Calculated properties

Ga8BiSe7 [P-3m1], middle pair; DFT-LDA (remark: doubtful: it includes the strain energy of another functional's geometry); pair interaction energy (negative = attractive) -0.152 eV
Mg4Pd9AuP4 [Cm], far pair; optPBE-vdW (remark: doubtful: it includes the strain energy of another functional's geometry); pair interaction energy (negative = attractive) 0.673 eV
Nb5CuO6 [P4/mmm], far pair; HSE06 hybrid DFT (remark: doubtful: it includes the strain energy of another functional's geometry); pair interaction energy (negative = attractive) -0.600 eV
Ga2Al5GeSb8 [C2], middle pair; DFT (PBEsol); pair interaction energy (negative = attractive) 0.006 eV
CdMo₁₁Ir₄ [I4₁/amd], two widely spaced dopants; DFT (PBEsol) (remark: doubtful); pair interaction energy (negative = attractive) 0.651 eV
MgAg₅Bi₂Se₈ [P4̄2m], intermediate pair configuration; PET-OMat-S (machine-learned potential); pair interaction energy (negative = attractive) -0.033 eV
In₇HgP₄As₄ [P1], intermediate pair configuration; r2SCAN meta-GGA (remark: doubtful: the cell, or its vacuum, may be too small for this result); pair interaction energy (negative = attractive) 0.094 eV
Pb₄Cd₂Sn₂AsTe₇ [Cm], intermediate pair configuration; DFT (PBEsol); pair interaction energy (negative = attractive) 0.017 eV
Ba₄Sr₂O₅N [C2], pair in the close arrangement; r2SCAN meta-GGA (remark: doubtful: it includes the strain energy of another functional's geometry); pair interaction energy (negative = attractive) 0.175 eV
Ta₅MoMn₂Ga₄C₄ [Cm], two widely spaced dopants; HSE06 hybrid DFT (remark: doubtful: it includes the strain energy of another functional's geometry); pair interaction energy (negative = attractive) -0.591 eV
Zr₁₀Mo₁₀B₂C₁₃ [P1̄], pair in the close arrangement; HSE06 hybrid DFT (remark: doubtful: it includes the strain energy of another functional's geometry); pair interaction energy (negative = attractive) -0.032 eV
Al₂₁Si₂P₁₀As₉ [P3], two widely spaced dopants; TPSS (remark: doubtful: it includes the strain energy of another functional's geometry); pair interaction energy (negative = attractive) -0.057 eV